{"compound": "potassium ferrite", "space_group": "#33", "system": "transition: Néel", "method": "r²SCAN", "energy of the disordered local moment (DLM) state above the ordered state [meV per spin]": 219, "ratio of spin-disordered to spin-ordered local moment magnitude [%]": 102, "pressure change ΔP induced by magnetic disorder [GPa]": 1.5}
{"compound": "LaMn₂AcO₆", "space_group": "#155", "system": "transition: Curie", "method": "r²SCAN", "energy of the disordered local moment (DLM) state above the ordered state [meV per spin]": 155, "ratio of spin-disordered to spin-ordered local moment magnitude [%]": 97, "pressure change ΔP induced by magnetic disorder [GPa]": -0.5}
{"compound": "Mn₂GeSiTe₆", "space_group": "#146", "system": "transition: Curie", "method": "r²SCAN", "energy of the disordered local moment (DLM) state above the ordered state [meV per spin]": 67, "ratio of spin-disordered to spin-ordered local moment magnitude [%]": 99, "pressure change ΔP induced by magnetic disorder [GPa]": 0.0}
{"compound": "Co2PtBe2", "space_group": "I4/mmm", "system": "transition: Curie", "method": "r²SCAN", "energy of the disordered local moment (DLM) state above the ordered state [meV per spin]": 193, "ratio of spin-disordered to spin-ordered local moment magnitude [%]": 88, "pressure change ΔP induced by magnetic disorder [GPa]": 1.3}
{"compound": "Cu₂Ni₂MnF₁₀", "space_group": "#14", "system": "transition: Néel", "method": "r²SCAN", "energy of the disordered local moment (DLM) state above the ordered state [meV per spin]": 27, "ratio of spin-disordered to spin-ordered local moment magnitude [%]": 101, "pressure change ΔP induced by magnetic disorder [GPa]": 0.3}
{"compound": "MnH2", "space_group": "I4/mmm", "system": "transition: Curie", "method": "GGA-PBE", "energy of the disordered local moment (DLM) state above the ordered state [meV per spin]": 163, "ratio of spin-disordered to spin-ordered local moment magnitude [%]": 92, "pressure change ΔP induced by magnetic disorder [GPa]": -1.3}
{"compound": "Co₂FeSi", "space_group": "#225", "system": "transition: Curie", "method": "GGA-PBE", "energy of the disordered local moment (DLM) state above the ordered state [meV per spin]": 119, "ratio of spin-disordered to spin-ordered local moment magnitude [%]": 74, "pressure change ΔP induced by magnetic disorder [GPa]": -2.0}
{"compound": "Heusler Rh₂MnSi", "system": "transition: Curie", "method": "GGA-PBE", "energy of the disordered local moment (DLM) state above the ordered state [meV per spin]": 68, "ratio of spin-disordered to spin-ordered local moment magnitude [%]": 100, "pressure change ΔP induced by magnetic disorder [GPa]": -0.3}
{"compound": "BaMnNiAs2", "space_group": "P4/nmm", "system": "transition: Néel", "method": "GGA-PBE", "energy of the disordered local moment (DLM) state above the ordered state [meV per spin]": 203, "ratio of spin-disordered to spin-ordered local moment magnitude [%]": 99, "pressure change ΔP induced by magnetic disorder [GPa]": 0.2}
{"compound": "rubidium ferrite", "space_group": "#33", "system": "transition: Néel", "method": "r²SCAN", "energy of the disordered local moment (DLM) state above the ordered state [meV per spin]": 227, "ratio of spin-disordered to spin-ordered local moment magnitude [%]": 102, "pressure change ΔP induced by magnetic disorder [GPa]": 1.5}
{"compound": "hematite (ferric oxide)", "system": "transition: Néel", "method": "r²SCAN", "energy of the disordered local moment (DLM) state above the ordered state [meV per spin]": 174, "ratio of spin-disordered to spin-ordered local moment magnitude [%]": 102, "pressure change ΔP induced by magnetic disorder [GPa]": 2.9}
{"compound": "zinc-blende CoO", "space_group": "F-43m", "system": "transition: Néel", "method": "r²SCAN", "energy of the disordered local moment (DLM) state above the ordered state [meV per spin]": 32, "ratio of spin-disordered to spin-ordered local moment magnitude [%]": 101, "pressure change ΔP induced by magnetic disorder [GPa]": 0.8}
{"compound": "barium monoferrite", "space_group": "#40", "system": "transition: Néel", "method": "r²SCAN", "energy of the disordered local moment (DLM) state above the ordered state [meV per spin]": 224, "ratio of spin-disordered to spin-ordered local moment magnitude [%]": 102, "pressure change ΔP induced by magnetic disorder [GPa]": 1.9}
{"compound": "FeCr(BO3)2", "space_group": "R-3", "system": "transition: Curie", "method": "r²SCAN", "energy of the disordered local moment (DLM) state above the ordered state [meV per spin]": 47, "ratio of spin-disordered to spin-ordered local moment magnitude [%]": 101, "pressure change ΔP induced by magnetic disorder [GPa]": 0.7}
{"compound": "Mn₂CoGa", "space_group": "#166", "system": "transition: Néel", "method": "GGA-PBE", "energy of the disordered local moment (DLM) state above the ordered state [meV per spin]": 89, "ratio of spin-disordered to spin-ordered local moment magnitude [%]": 97, "pressure change ΔP induced by magnetic disorder [GPa]": 0.2}
{"compound": "Bi₂Mn₂Se₅", "space_group": "#164", "system": "transition: Néel", "method": "r²SCAN", "energy of the disordered local moment (DLM) state above the ordered state [meV per spin]": 3, "ratio of spin-disordered to spin-ordered local moment magnitude [%]": 100, "pressure change ΔP induced by magnetic disorder [GPa]": 0.0}
{"compound": "hexagonal MnFeP", "space_group": "P-62m", "system": "transition: Curie", "method": "GGA-PBE", "energy of the disordered local moment (DLM) state above the ordered state [meV per spin]": 106, "ratio of spin-disordered to spin-ordered local moment magnitude [%]": 85, "pressure change ΔP induced by magnetic disorder [GPa]": -1.3}
{"compound": "CsMn2N2", "space_group": "I4/mmm", "system": "transition: Néel", "method": "r²SCAN", "energy of the disordered local moment (DLM) state above the ordered state [meV per spin]": 175, "ratio of spin-disordered to spin-ordered local moment magnitude [%]": 99, "pressure change ΔP induced by magnetic disorder [GPa]": 0.8}
{"compound": "chromium(III) sulfide", "space_group": "#167", "system": "transition: Curie", "method": "r²SCAN", "energy of the disordered local moment (DLM) state above the ordered state [meV per spin]": 41, "ratio of spin-disordered to spin-ordered local moment magnitude [%]": 96, "pressure change ΔP induced by magnetic disorder [GPa]": -0.5}
{"compound": "Ba₂Mn₂CuAlP₄", "space_group": "#115", "system": "transition: Curie", "method": "r²SCAN", "energy of the disordered local moment (DLM) state above the ordered state [meV per spin]": 214, "ratio of spin-disordered to spin-ordered local moment magnitude [%]": 101, "pressure change ΔP induced by magnetic disorder [GPa]": 0.6}